- reduced-density amorphous InGaZnO4 (ρ = 5.24 g cm⁻³), O atom (bonded to 2 In and 1 Ga at 1.82 to 2.18 Å), quenched, defect-free, sample ID 4: LAK on r2SCAN geometries (remark: such values missed their lab check; a learned potential made the glass; the sign means little, as η is near 1) ¹⁷O quadrupolar coupling constant C_Q 4.54 MHz